Computed values

With hybrid DFT (HSE06), we obtain for Cl-doped amorphous In-Zn-O (one Cl_O, In:Zn = 2:1) (at an O site originally bonded to In at 2.11 Å, In at 2.14 Å, In at 2.16 Å, Zn at 2.39 Å, Fermi level at the conduction band minimum, against ½Cl2 and ½O2) (remark: a learned potential made the glass; not checked against measurements; one site in one model; includes a lasting rearrangement of the glass) a formation energy (charge -1) of 2.61 eV.

Calculations on F on O's site in amorphous InGaZnO4 (at an O site originally bonded to Ga at 1.93 Å, Zn at 1.95 Å, Ga at 1.97 Å, Fermi level at the conduction band minimum, against ½F2 and ½O2) with HISS (remark: a learned potential made the glass; not checked against measurements; one site in one model; includes a lasting rearrangement of the glass) yield a formation energy (charge -1) of 0.01 eV.

With RPBE//rev-vdW-DF2, we obtain for SiF2I adsorbed on Si-terminated ZrSi2(021) (axes c < a < b) (remark: the same calculation in rev-vdW-DF2 missed its lab check) a formation energy (against HF(g), SiH4(g), HI(g) and H2(g)) of -3.16 eV.

Calculations on hydrogen interstitial defect in a-In-Zn-O, In/Zn = 5/1 (mean over sites, Fermi level at the conduction band minimum, against ½H2) with DD-PBE0 (remark: a learned potential made the glass; not checked against measurements; some of its traps are shallow in r2SCAN, and may ionise in a larger cell) yield a formation energy (charge -1) of 0.74 eV.